Computed values

Q: What does GGA-PBEsol give for tetragonal Mg1 Ru2 Sc1 Zr2 (space group P4mm)?
A: The atomic volume is 18.5 A^3/atom.

Task: estimate the DFT-LDA result for trigonal Hf1 S1 Se5 Ti2 (space group P3m1).
Answer: N(E) within ~0.2 eV of E$_F$ 0.237 states/eV per atom

Q: What does r2SCAN meta-GGA give for rhombohedral Ca1 O8 Rb2 Se2 (space group R-3m) (under biaxial strain of -2.25% in the (0001) plane)?
A: The atomic volume is 15.2 A^3/atom.

Q: What does PET-OMat-S (machine-learned potential) give for orthorhombic Fe1 Mn1 Zn4 (space group Immm) ([100], [001] shear strain component = +3.38%)?
A: The elastic strain energy is 2.358 meV per atom and the τ$_{shear}$ is 1.614 GPa.

Task: estimate the GGA-PBEsol result for orthorhombic S1 Se1 Te2 Zn4 (space group Aem2).
Answer: atomic volume 24.1 A^3/atom

Task: estimate the DFT-LDA result for ZnIn3AsSe4 (space group P1) (remark: doubtful: it includes the strain energy of another functional's geometry).
Answer: heat of formation -0.45 eV per atom

Q: What does EAM (force field) give for orthorhombic Co2 Cu3 Ni2 (space group Imm2) (uniaxial [001] strain of -0.5%)?
A: The atomic volume is 11.3 A^3/atom.

Task: estimate the PET-OMat-S (machine-learned potential) result for tetragonal Co4 Ga3 V1 (space group I4/mmm).
Answer: elastic constant C$_{44}$ 102.4 GPa, Poisson's ratio from the Hill-averaged bulk and shear moduli 0.331, aggregate compressional wave velocity V$_P$ 5.494 km s⁻¹, polycrystalline shear wave velocity 2.764 km s⁻¹ and θ$_D$^el 403.3 K

Task: estimate the GGA-PBEsol result for tetragonal Al6 La1 Mn1 (space group P4/mmm) (constrained to the SrMnAl$_6$ lattice).
Answer: magnetization M 0.31 Bohr magnetons per atom

Q: What does HSE06 hybrid DFT give for orthorhombic Au2 Cd1 Ge1 S4 (space group Pmn2$_1$)?
A: The calculated band gap is 2.03 eV.

Q: What does r2SCAN meta-GGA give for MnFe2Co4Ni2 (space group P3m1)?
A: The magnetization M is 1.84 Bohr magnetons per atom.

Task: estimate the PET-OMat-S (machine-learned potential) result for trigonal ordered Sr$_{0.25}$Ca$_{0.75}$Ag (space group P3m1).
Answer: heat of formation -0.20 eV per atom

Q: What does GGA-PBEsol give for cubic Nb1 Sn1 (space group P2$_1$3)?
A: The N(E) within ~0.2 eV of E$_F$ is 0.500 states/eV per atom and the ΔE relative to I4/mmm is -93.80 meV per atom.

Q: What does HISS give for TiV2SnS8 (space group P2/m)?
A: The maximum site-projected spin moment is 1.707 μ_B.

Task: estimate the GW (G0W0 from PBE) result for tetragonal BaTiO$_3$ (space group P4mm).
Answer: calculated E$_g$^dir 3.665 eV
Experiment gives it a smallest direct gap of 3.05 eV (298 K, optical absorption).

Q: What does r2SCAN meta-GGA give for orthorhombic Cr1 Ir5 Sc6 (space group Immm) (P = 1.5 GPa)?
A: The longest center-to-vertex distance in the Ir coordination polyhedron is 2.811 Å and the (V − V$_0$)/V$_0$ is -0.918 %.